DFT results

| Crystal | Case | Functional | Remark | Result |
|---|---|---|---|---|
| amorphous Si$_{3}$N$_{4}$ with 4.3×10¹⁴ cm⁻² NH$_{2}$ and 4.3×10¹⁴ cm⁻² NH | Mo(CO)6 adsorbed on a full inhibitor layer of 1,2,4-triazole (bound by triazole + NH2* → C2H2N3* + NH3; 3.4 per nm²), A = 1.16 nm² per cell | transition-state theory on HSE06-D3(BJ)//r²SCAN+rVV10 | not checked against measurements; one patch of a glass that a learned potential made; the slab has a lower form; with estimated vibrations | activation energy for molecular desorption from the Arrhenius equation at 250 °C 0.57 eV; 150 °C rate constant for desorption as the intact molecule, as log10(k/s⁻¹) 9.6; 250 °C rate constant for desorption as the intact molecule, as log10(k/s⁻¹) 11.0; 350 °C rate constant for desorption as the intact molecule, as log10(k/s⁻¹) 11.8 |
| bare W(110) | tetrakis(dimethylamido)hafnium adsorbed on a full inhibitor layer of p-toluidine (bound by toluidine → C7H8N* + ½ H2; 2.0 per nm²), 1.48 nm² cell | transition-state theory on rev-vdW-DF2//r²SCAN+rVV10 | not checked against measurements; with estimated vibrations | activation energy for molecular desorption from the Arrhenius equation at 250 °C 0.71 eV; 150 °C rate constant for desorption as the intact molecule, as log10(k/s⁻¹) 10.6; 250 °C rate constant for desorption as the intact molecule, as log10(k/s⁻¹) 12.2 |